Calculated properties

| Compound | Space group | Case | Method | Remark | ΔE_sub [eV] |
|---|---|---|---|---|---|
| ZrMnGe2 | P4/nmm | Zn substituting for Mn, 1 in 8 | PET-OMat-S (machine-learned potential) | - | 0.55 |
| δ′-dititanium nitride | - | La at the Ti position (La_Ti), 1/20 substitution | DFT-LDA | doubtful: it includes the strain energy of another functional's geometry | 3.62 |
| Mg2Rh9Zn | P4/mmm | Cu at the Rh position (Cu_Rh) (site 1 of 4), 1/36 substitution | r²SCAN+D3(BJ) | - | 0.12 |
| WMo9 | P4/mmm | Ta at the W position (Ta_W), 1/4 substitution | PET-MAD-S 1.6 (machine-learned potential) | - | -0.54 |
| Sc3ZrGa12 | P4/mmm | Nb substituting for Sc (site 2 of 2), 1 in 6 | GGA-PBEsol | - | 1.44 |
| Cs2TaBr2I4 | C2/m | Ba at the Cs position (Ba_Cs), 1/8 substitution | SevenNet-0 (machine-learned potential) | - | -0.73 |
| iridium(III) sulfide (Ir2S3) | Pbcn | Pb at the Ir position (Pb_Ir), 1/16 substitution | optB88-vdW | doubtful: it includes the strain energy of another functional's geometry | 2.10 |
| Al3P2Sb | P3m1 | As substituting for P (site 1 of 2), 1 in 18 | r²SCAN | - | 0.13 |
| Sc4SbS3 | P63/mmc | Mn substituting for Sb, 1 in 6 | r²SCAN | doubtful | 2.81 |
| L21 MgNi2Sb | - | Pd at the Ni position (Pd_Ni), 1/16 substitution | r²SCAN | - | -0.57 |
| ZrOTe | P4/nmm | Sb at the Te position (Sb_Te), 1/8 substitution | PET-OMat-S (machine-learned potential) | doubtful: it includes the strain energy of another functional's geometry | 1.33 |
| chalcopyrite AgGaS2 | I-42d | P substituting for Ag, 1 in 10 | r²SCAN+rVV10+SOC | - | 2.67 |
| CuZnGaSe3 | Cm | In at the Zn position (In_Zn), 1/6 substitution | DFT-LDA | doubtful: it includes the strain energy of another functional's geometry | 1.23 |
| Sr2Cu3O5 | Cmmm | S substituting for O (site 2 of 3), 1 in 20 | r²SCAN+D3(BJ)-ATM | - | 2.28 |
| Y4IrIn | F-43m | Ag substituting for Ir, 1 in 4 | HSE | - | 1.80 |
| Ti4N2AsSb | P-6m2 | Ge at the As position (Ge_As), 1/4 substitution | GGA-PBEsol | - | 0.71 |
| molybdenum diphosphide (MoP2) | Cmc2_1 | Cr at the Mo position (Cr_Mo), 1/12 substitution | optB86b-vdW | doubtful: it includes the strain energy of another functional's geometry | 0.59 |
| C15 TiCo2 | Fd-3m | Hf at the Co position (Hf_Co), 1/16 substitution | N12 | - | 0.94 |
| V7Ru | Im-3m | Nb at the vanadium position (Nb_V) (next to 8 V), 1/28 substitution | GGA-PBEsol | - | 0.34 |
| In3AlAsSb3 | P3m1 | S at the As position (S_As), 1/4 substitution | r²SCAN | - | 0.04 |
| molybdenum oxytrichloride (MoOCl3) | C2 | N at the O position (N_O), 1/6 substitution | HSE | doubtful: it includes the strain energy of another functional's geometry | 2.88 |
| Y3BiO6 | R-3 | La substituting for Y, 1 in 12 | r²SCAN | - | 0.46 |
| CdHgZnS3 | P21 | Sn substituting for Hg, 1 in 6 | SG4 | doubtful: it includes the strain energy of another functional's geometry | 0.28 |
| Zn5Se4Te | Cm | Ga at the Zn position (Ga_Zn) (next to 3 Se and 1 Te), 1/15 substitution | OFR2 | doubtful: it includes the strain energy of another functional's geometry | 1.42 |
| LiLaPtSn | F-43m | Ni at the Pt position (Ni_Pt), 1/8 substitution | AM05 | doubtful: it includes the strain energy of another functional's geometry | 1.21 |
| SrMg5In2 | Immm | Ge at the In position (Ge_In), 1/6 substitution | BEEF-vdW | - | -0.45 |
| V2CrB6 | P6/mmm | Zr at the vanadium position (Zr_V), 1/12 substitution | SevenNet-l3i5 (machine-learned potential) | - | 0.11 |
| Mo3Al8 | C2/m | Re substituting for Mo (12-fold site), 1 in 9 | r²SCAN | - | 0.72 |
| monoclinic ZrPbK2Se4 | #10 | rubidium-on-potassium substitution (site 1 of 2), 1/8 substitution | GGA-PBEsol | - | -0.01 |
| Ca3La3Sn4 | Amm2 | Zr at the La position (Zr_La) (site 1 of 2), 1/9 substitution | HSE | - | 1.70 |
| MgScPt | P31m | In substituting for Mg, 1 in 9 | r²SCAN | - | -0.21 |
| Cu3P | P63cm | Sb substituting for P, 1 in 6 | GGA-PBEsol | - | 1.26 |